compound & symmetry & system & functional & remark & result \\
\hline
LiZnGaS₃ & Cm & P-on-S substitution & r²SCAN+rVV10, against HSE06's band edges & - & acceptor ionisation energy (EA − EV) 0.76 eV; min(ET − EV, EC − ET) for the deepest defect level 0.76 eV; acceptor-related photoluminescence band maximum ħω_max 2.17 eV; defect capture barrier Eb (classical) 2.44 eV \\
tetragonal BaMoO₄ & - & interstitial H & r²SCAN, against HSE06's band edges & - & acceptor ionisation energy (EA − EV) 4.28 eV; formation energy of H_i⁺ at the VBM relative to H₂ gas -2.08 eV \\
CsLaMgTe₃ & Cmcm & Li-on-Mg substitution & r²SCAN, against HSE06's band edges & - & acceptor ionisation energy (EA − EV) 0.58 eV; min(ET − EV, EC − ET) for the deepest defect level 0.58 eV; acceptor-related photoluminescence band maximum ħω_max 1.32 eV; defect capture barrier Eb (classical) 0.62 eV \\
SrAgSF & P4/nmm & Ag vacancy & a hydrogen-like model (on r²SCAN+rVV10's band mass) & a hydrogen-like estimate & acceptor ionisation energy (EA − EV) 0.06 eV; min(ET − EV, EC − ET) for the deepest defect level 0.06 eV \\
LiMg₂CdAlS₅ & Cc & Ag-on-Cd substitution & r²SCAN+rVV10, against HSE06's band edges & - & acceptor ionisation energy (EA − EV) 1.14 eV; min(ET − EV, EC − ET) for the deepest defect level 1.14 eV; acceptor-related photoluminescence band maximum ħω_max 2.22 eV; defect capture barrier Eb (classical) 3.01 eV \\
KSr₄P₂I₃ & R3̄m & Te-on-I substitution & r²SCAN, against HSE06's band edges & - & acceptor ionisation energy (EA − EV) 0.53 eV; min(ET − EV, EC − ET) for the deepest defect level 0.53 eV \\
MgGa2SiN4 & Pmn21 & B on Si's site & r²SCAN, against HSE06's band edges & - & acceptor ionisation energy (EA − EV) 1.28 eV; min(ET − EV, EC − ET) for the deepest defect level 1.28 eV \\
sulvanite Cu₃TaS₄ & - & Cu-site vacancy & r²SCAN, against HSE06's band edges & - & acceptor ionisation energy (EA − EV) 0.13 eV; min(ET − EV, EC − ET) for the deepest defect level 0.13 eV \\
InGa₂Te₃ & C2/m & Cd-on-In substitution & a hydrogen-like model (on r²SCAN+rVV10's band mass) & a hydrogen-like estimate & acceptor ionisation energy (EA − EV) 0.17 eV; min(ET − EV, EC − ET) for the deepest defect level 0.17 eV \\
ZnAlON & Pmn2₁ & Be-on-Al substitution & r²SCAN, against HSE06's band edges & - & acceptor ionisation energy (EA − EV) 1.68 eV; min(ET − EV, EC − ET) for the deepest defect level 1.68 eV \\
CdI₂ & Ibam & Li-on-Cd substitution & r²SCAN+rVV10, against HSE06's band edges & - & acceptor ionisation energy (EA − EV) 1.18 eV; min(ET − EV, EC − ET) for the deepest defect level 1.18 eV \\
Be2C & Fm-3m & B on C's site & a hydrogen-like model (on r²SCAN's band mass) & a hydrogen-like estimate & acceptor ionisation energy (EA − EV) 0.05 eV; min(ET − EV, EC − ET) for the deepest defect level 0.05 eV \\